Simulation summary

Calculations on Cd2STe (P-4m2, No. 115) (under biaxial strain of -0.75% in the (001) plane) with DFT-PBEsol yield a volume of 29.2 Å³/atom.